Simulation summary

Hf2Zr2CN3(01-15) surface (R-3m, #166); r2SCAN; work function: 3.1 eV
FePd5As (P4/mmm, #123); r2SCAN; magnetization M: 0.0 μB/atom